Computed values

compound & symmetry & case & functional & result \\
\hline
Cu2InAlS4 & I-42m & -3% uniaxial strain along [001] & hybrid DFT (HSE06) & length of lattice vector a 5.485 Å; c-axis length 10.54 Å; mass per unit volume 4.159 g/cm^3; nearest-neighbor distance averaged over all atoms 2.306 Å; shortest S–X distance (X in the first shell) 2.265 Å; maximum distance from S to its first-shell neighbors 2.479 Å \\
Ir3LaNi2 & P6/mmm & - & DFT (r2SCAN) & room-temperature resistivity 24.6 μΩ·cm \\
AlMoNi2 & P4/mmm & - & SCAN+rVV10 & DOS within ~0.2 eV of EF 0.838 states/eV per atom; mean magnitude of the group velocity on the Fermi surface 3.514 10⁵ m/s \\
Al2Au4BiSb2Sn3 & I-42m & - & DFT (r2SCAN) & mass per unit volume 9.332 g/cm^3; nearest-neighbor distance averaged over all atoms 2.824 Å; length of lattice vector a 6.613 Å; c-axis length 13.43 Å; mean distance between the aluminum site and the 4 closest atoms 2.726 Å \\